At the r²SCAN+rVV10 level, a 5-layer stack of BN in Ab Ca Ab Ca Ab stacking (stacking sequence read from the bottom up, capital letters denote anions) (remark: not checked against measurements) shows a CBM at M vs. vacuum (top surface) of -1.056 eV, a wavefunction weight on layer 1 from the bottom at the conduction band edge Ec of 6 %, a wavefunction weight on layer 2 from the bottom at the conduction band edge Ec of 19 %, a wavefunction weight on layer 3 from the bottom at the conduction band edge Ec of 48 %, a wavefunction weight on layer 4 from the bottom at the conduction band edge Ec of 19 % and a wavefunction weight on layer 5 from the bottom at the conduction band edge Ec of 6 %. At the HSE06 on r²SCAN+rVV10 geometries level, a 5-layer stack of MoS2 in AbA CaC BcB CaC AbA stacking (stacking sequence read from the bottom up, capital letters denote anions) (remark: not checked against measurements) shows a K-valley conduction band edge Ec relative to the vacuum level on the upper side of -4.320 eV, a wavefunction weight on layer 1 from the bottom at the conduction band edge Ec of 0.00 %, a wavefunction weight on layer 2 from the bottom at the conduction band edge Ec of 0.00 %, a wavefunction weight on layer 3 from the bottom at the conduction band edge Ec of 100 %, a wavefunction weight on layer 4 from the bottom at the conduction band edge Ec of 0.00 % and a wavefunction weight on layer 5 from the bottom at the conduction band edge Ec of 0.00 %.